Computed values

LAK on r2SCAN geometries run on reduced-density amorphous InGaZnO4 (ρ = 5.53 g cm⁻³), O atom (bonded to 2 In and 2 Ga; 2.86 Å from the defect) at an O vacancy holding two H (charge +2; as one H on metal and a hydroxyl; the missing O was bonded to 2 In and 1 Zn; nearest metals In at 2.1 Å, In at 2.1 Å, Zn at 2.6 Å, Zn at 3.6 Å and Zn at 3.6 Å) (remark: such values missed their lab check; a learned potential made the glass; the sign means little, as η is near 1) finished: quadrupole coupling C_Q of ¹⁷O = 2.43 MHz
transition-state theory on HSE06-D3(BJ)//r2SCAN+rVV10 run on methylated amorphous SiO2 (a model of SiOCH), with 2.8 Si-CH3 and 1.4 OH per nm², H2 adsorbed on a full inhibitor layer of butyl(dimethylamino)dimethylsilane (bound by SiMe2(nBu)(NMe2) + H* → SiC6H15* + C2H7N; 0.7 per nm²), 1.45 nm² cell (remark: r2SCAN+rVV10 missed its lab check on layers' densities and losses; one patch of a glass that a learned potential made; the slab may have a lower form) finished: log10 of the rate constant of molecular desorption in s⁻¹ (150 °C) = 11.1, log10 of the rate constant of molecular desorption in s⁻¹ (250 °C) = 11.0, log10 of the rate constant of molecular desorption in s⁻¹ (350 °C) = 10.9, log10 of the rate constant of molecular desorption in s⁻¹ (450 °C) = 10.9